Calculated properties

With r2SCAN+rVV10, we obtain for an O atom (in F2HOTi; bonded to H and Ti, and to Ti of the surface; donating an H bond to O) of the adsorbed product of the step O-TiF3* + H2O → O-TiF2(OH)* + HF (earlier: TiF4 binds at O-H and loses F as HF) on hydroxylated (001) face of anatase-phase TiO2 bearing 4.7 terminal OH groups per square nanometer (adsorption density 0.78 nm⁻²) (remark: the real surface's full reconstruction is left out; the product may have lower forms) a r(O-H) of 0.99 angstrom, a r(O-Ti) of 1.93 angstrom, an adsorbate–substrate bond distance d(O–Ti) of 2.07 angstrom, a length of the hydrogen bond donated to oxygen, measured between H and the acceptor of 1.72 angstrom and a vertical distance above the highest heavy atom of the adsorbate-free surface of 0.2 angstrom.